{"formula": "Hf2 Sc1 Ti1 Zr4", "sg": "P4/mmm", "case": "neutral Sc-on-Hf antisite defect (next to 4 Ti and 8 Zr), 32 atoms per supercell", "xc": "r²SCAN", "density of states within about 0.4 eV of the Fermi level [states/eV per atom]": 1.394}
{"formula": "Pb5 Se6 Sn1", "sg": "P3̄m1", "case": "neutral Se-site vacancy (site 2 of 3), 36 atoms per supercell", "xc": "r²SCAN", "mean outward shift of the defect site's first shell of neighbours [Å]": -0.090, "largest shift of a host atom [Å]": 0.095}
{"formula": "Ga1 In1 Pt4 Zn2", "sg": "Amm2", "xc": "r²SCAN", "volume [Å³ per atom]": 15.2}
{"formula": "Ag4 Ge5 Si3 Zr4", "sg": "I4mm", "xc": "SOGGA", "density of states within about 0.4 eV of the Fermi level [states/eV per atom]": 0.401}
{"formula": "Ca5 H1 Sn3", "sg": "Fmmm", "case": "neutral H-site vacancy, 36 atoms per supercell", "xc": "TASK", "density of states within about 0.4 eV of the Fermi level [states/eV per atom]": 0.427}
{"formula": "half-Heusler TiPtGe", "sg": "F-43m", "case": "Mo substituting for Ge, 1 in 8", "xc": "r2SCAN+rVV10", "substitution energy [eV]": 4.39}
{"formula": "Al6 Ge2 Rh1(101̄0) slab", "sg": "P6̄2m", "case": "5.8 Å thick layer", "xc": "PBEsol+DMFT", "largest lasting moment of a d shell in the paramagnet [μB]": 0.041, "largest instantaneous moment of a d shell [μB]": 1.103, "mass enhancement of the quasiparticles": 1.010}
{"formula": "Rh3 Si1 Zr2", "sg": "R3̄m", "case": "In atom occupying a Si lattice site, 1/4 substitution", "xc": "HSE12s", "density of states within about 0.4 eV of the Fermi level [states/eV per atom]": 0.446}
{"formula": "Sr2PbO4-type Cd₂SnO₄", "case": "As atom occupying a Cd lattice site, 1/8 substitution", "xc": "r2SCAN+rVV10", "remark": "doubtful: it includes the strain energy of another functional's geometry", "substitution energy [eV]": 2.17}
{"formula": "Ca1 H6 Ir1 Na1", "sg": "F4̄3m", "case": "neutral Ir-on-Na antisite defect, 72 atoms per supercell, pure elements as reference", "xc": "N12", "remark": "doubtful: it includes the strain energy of another functional's geometry", "formation energy [eV]": 4.53}
{"formula": "Al3 Cu1 Ru1(110) slab", "sg": "I4mm", "case": "4.4 Å thick layer", "xc": "PBEsol", "work function [eV]": 4.64}
{"formula": "Cu3 Si2 Sr1(101̄0) slab", "sg": "P6₃/mmc", "case": "10.4 Å thick layer", "xc": "HSE06", "remark": "doubtful: it includes the strain energy of another functional's geometry", "surface energy [J/m²]": 1.11}
{"formula": "Au1 Hf4 S8", "sg": "F4̄3m", "xc": "MS-PBEl", "remark": "doubtful: it includes the strain energy of another functional's geometry", "formation energy [eV per atom]": -1.33}
{"formula": "LiNbO3-type ZnTiO₃", "case": "Cd atom occupying a Ti lattice site, 1/8 substitution", "xc": "r²SCAN", "substitution energy [eV]": 9.93}
{"formula": "Ca1 Cd2 Cs2 S4(010) slab", "sg": "C2/m", "case": "4.2 Å thick layer", "xc": "r²SCAN", "surface energy [J/m²]": 0.49}
{"formula": "Cs2PdS2", "sg": "Cmc21", "case": "(110) surface, 10.6 Å film", "xc": "HSE06", "surface energy [J/m²]": 0.48}